Simulation summary

Crystal  Case  Theory  Thermochemical threshold energy at 0 K [eV]
gas-phase dissociative ionization e⁻ + dioxane → C4H7O2 (SMILES [CH]1COCCO1) + H⁺ + 2 e⁻  parent molecule: 1,4-dioxane  r2SCAN-D4//ωB97X-D3(BJ)  17.48